Calculations on Ca₃SnSe₄(110) surface in P4/mmm (d_slab = 11.8 Å) with HSE03 (remark: doubtful: it includes the strain energy of another functional's geometry) yield a specific surface energy of 0.31 J/m2.

With DFT-LDA, we obtain for Pd₃Sb₂ in Ibam an electronic density of states near the Fermi level (within about 0.2 eV) of 0.405 states/eV per atom.

With GGA-PBEsol, we obtain for CdC₂N₂S₂ in C2/c a formation energy of 0.14 eV atom⁻¹. In the lab, CdC2N2S2 (phase not stated) shows a formation enthalpy of 12.43 kcal/mol (298 K).

With HSE06 hybrid DFT, we obtain for TlZnCl₃(001) surface in C2/m (d_slab = 4.9 Å) an average nearest-neighbor distance ⟨dNN⟩ of 2.422 Å, a height difference between the highest and lowest nuclei in the film of 2.591 Å and a closest atom–atom distance of 2.221 Å.